First-principles data

| Formula | System | Method | Mean transverse (lateral) stress at maximum normal stress, positive in tension [GPa] | in-plane shear stress on the boundary at peak normal stress [GPa] |
|---|---|---|---|---|
| Σ = 5 (210) symmetric tilt boundary about [001] in fcc copper decorated with substitutional ruthenium | Ru boundary coverage Γ = 1/(0.14 nm²), extension normal to the boundary at 0 K with the in-plane lattice clamped, bicrystal with 30 sites, least width 3.6 Å and 12 Å between adjacent boundaries | r2SCAN | 17.1 | 0.0 |